r2SCAN gives the (11$\bar{2}$0) surface of rhombohedral Ba$_2$AgSi in R3m, #160 (9.1 Å film) a WF of 2.42 eV.